Compound, System, Functional, Remark, C_Q(⁶⁷Zn) [MHz]
amorphous InGaZnO4 of low density (5.24 g/cm³), "Zn atom (bonded to 4 O; 2.52 Å from the defect) at interstitial H (charge -1; as a hydroxyl; nearest metals Ga at 2.4 Å, Zn at 2.5 Å, Ga at 3.1 Å, Ga at 3.6 Å and Zn at 3.6 Å)", HSE06 on r2SCAN geometries, "such values missed their lab check; a learned potential made the glass; it may ionize in a larger cell; metals trap two of the electrons, and in HSE06 such forms are almost never as stable as charge +1; includes a lasting rearrangement of the glass", 20.6
amorphous 1:1:4 indium-gallium-zinc oxide, "Zn atom (bonded to 4 O; 2.80 Å from the defect) at an O vacancy holding one H (charge +1; as H on metal; the missing O was bonded to 4 Zn; nearest metals Zn at 1.9 Å, Zn at 2.1 Å, Zn at 2.4 Å, Zn at 2.8 Å and Zn at 2.9 Å)", HSE06 on r2SCAN geometries, such values missed their lab check; a learned potential made the glass, 17.8